Computed values

- Ge₅Si₃ (P3m1), +1.6% uniaxial strain along [1-100], other dimensions held: SevenNet-0 (machine-learned potential) energy relative to the unstrained cell 1.811 meV/atom, uniaxial stress, positive in tension 1.604 GPa
- PbSe, freestanding sheet, +2% biaxial strain in its plane: LAK ionization energy 4.73 eV
- MgZnBi₄O₁₂ (Pm), -0.8% biaxial strain in the (001) plane: GGA-PBEsol energy relative to the unstrained cell 1.097 meV/atom, mean in-plane stress, positive in tension -1.672 GPa
- Ba₂SrTi₃O₉ (Cm): rSCAN mean electron mass 0.92 m_e